| crystal | space group | case | theory | remark | result | expt. |
|---|---|---|---|---|---|---|
| monoclinic Hf₅N₅Ti | #12 | - | r2SCAN | - | Wulff shape elongation 1.01; equilibrium morphology flatness 1.03; proportion of the equilibrium particle surface occupied by the dominant facet type 33 %; weighted surface energy of the Wulff shape 1.68 J/m^2; energy of formation for a particle 5 nanometres in size -1.533 eV atom⁻¹; Wulff shape sphericity Ψ 0.82 | - |
| monoclinic ordered CoSn₀.₅Ge₀.₅ | #14 | - | r2SCAN | - | largest local moment 1.14 μ_B; saturation magnetization 0.00 T; energy advantage of parallel spin alignment over the best alternative arrangement -36 meV per magnetic atom | - |
| rhombohedral Hf₂N₅RbZr₂ | #166 | - | r2SCAN+rVV10 | - | calculated band-gap energy 0.00 eV | - |
| trigonal Be₁₆Mg₇N₁₅ | #162 | - | r2SCAN | - | shear modulus 153 GPa; Young's modulus E 362 GPa | - |
| monoclinic O₃₃Ta₁₂V | #5 | - | HSE06 | - | calculated band-gap energy 0.00 eV | - |
| In | I-43d | - | r2SCAN+rVV10 | - | ΔHf 0.00 eV atom⁻¹ | - |
| Li2O | Fm-3m | gap: HSE06, wavelength: 589, thickness: 500 | r2SCAN with independent particles and HSE06's gap, at long wavelengths | - | long-wavelength refractive index (IPA) 1.61; IPA birefringence Δn(0) in the static limit 0.000 | refractive index 1.644 (antifluorite (C1), at 589 nm) |
| tetragonal LaO₄V | #88 | - | HSE06 | - | net magnetization 0.00 μB per atom | - |
| monoclinic CoK₁₆Mo₇O₃₂ | #6 | - | r2SCAN+U | the magnetic order is undecided | largest local moment 0.54 μ_B; saturation magnetization 0.01 T; energy advantage of parallel spin alignment over the best alternative arrangement 0.0 meV per magnetic atom | - |
| monoclinic AlB₄SiTa₄ | #13 | - | r2SCAN | - | net magnetization 0.00 μB per atom | - |
| (011̄3)-oriented trigonal NPt₂Zr₂ surface | #164 | - | r2SCAN | - | surface energy σ 1.32 J/m^2 | - |
| orthorhombic I₃InZn | #51 | - | r2SCAN+rVV10 | - | ρ_calc 5.09 g/cc; decomposition energy ΔEd (compound minus competing phases) 35 meV/atom; cohesive energy of the solid 2.31 eV atom⁻¹ | - |
| orthorhombic Co₂NiPt₃ | #65 | - | r2SCAN | - | shear modulus 104 GPa; Young's modulus E 272 GPa | - |
| orthorhombic Ca₄MgSe₂Te₃ | #71 | - | r2SCAN | - | V/N 28.7 Å^3/atom | - |
| monoclinic B₂CuIr₂ | #5 | - | r2SCAN | - | ΔHf -0.12 eV atom⁻¹ | - |
| PdIn2O4 | Immm | - | r2SCAN+rVV10 | - | ΔHf -1.42 eV atom⁻¹ | - |